At the DFT-HSE06 level, a defect pair of Ge at the Zr position and Ge at the Zr position in monoclinic zirconium dioxide in P2_1/c, monoclinic (charge +1, spin 1/2, about Ci symmetry, nucleus: Zr with 7 O at 2.03 to 2.44 Å, 3.92 Å from the atom with the most spin, mean of 2 alike) (remark: the isotropic part is numerically unsure by about 3 MHz; the isotropic part lacks core polarization) shows a zirconium-91 principal hyperfine coupling (smallest in magnitude) of -1.02 MHz, a zirconium-91 principal hyperfine coupling (intermediate in magnitude) of -1.11 MHz and a ⁹¹Zr hyperfine interaction tensor eigenvalue of greatest magnitude of -1.95 MHz.